At the r²SCAN level, the (001) surface of PtS in P42/m (ending in half a plane of Pt over 2 S) shows an energy of occupied surface states above the valence band maximum of 0.21 eV, a bulk CBM minus lowest unoccupied surface-state energy of 0.11 eV and an isotropic part of the surface stress tensor (positive for tension) of 0.3 N/m.
According to r²SCAN+rVV10, the (10-12) surface of InGeSe3 in P-31m (ending in Se over Se, InGe, Se and Se) has a computed surface band gap of 1.03 eV.
At the r²SCAN with HSE06 band edges level, Li on Zn's site in beta-Zn2P2O7 in C2/m (in the growth that favours it most) (remark: further charges may be stable) shows a charge-state 0 formation energy (E_F at the VB maximum) of 1.45 eV and a charge-state -1 formation energy (E_F at the VB maximum) of 2.70 eV.
According to r²SCAN, a (100)-oriented AgInCr4Se8 surface in F-43m (top layer half a plane of Ag, then 2 Se, from the bulk band edges) has an electron affinity (EA) of 5.19 eV.
At the HSE level, antisite Ga on the Ag sublattice in chalcopyrite silver selenogallate in I-42d (remark: further charges may be stable) shows a (+2/+1) double donor level above the valence band of 1.09 eV, a (+2/+1) double donor level below the conduction band of 0.31 eV, a (+1/0) donor level above the valence band of 1.15 eV and a (+1/0) donor level below the conduction band of 0.25 eV.
At the r²SCAN with HSE06 band edges level, a Ti-for-Ta substitution in M-yttrium orthotantalate in C2/c (in the growth that favours it most) (remark: further charges may be stable) shows an E_form (E_F at midgap) of -0.24 eV.
According to r²SCAN, diffusion of interstitial Ru in lanthanum sesquioxide in P-3m1 (hexagonal, charge state +1, unpaired electrons: 1) has a 2D migration barrier in the (0 0 1) plane of 2.01 eV and an upper limit of the migration energy for three-dimensional diffusion of 2.59 eV.
According to r²SCAN with HSE06 band edges, Ge vacancy in BeZnGe2As4 in I-42m (in the growth that favours it most) has a charge-state +2 formation energy (E_F at the VB maximum) of 2.18 eV, a charge-state +1 formation energy (E_F at the VB maximum) of 1.95 eV, a charge-state 0 formation energy (E_F at the VB maximum) of 1.65 eV and a charge-state -1 formation energy (E_F at the VB maximum) of 2.97 eV.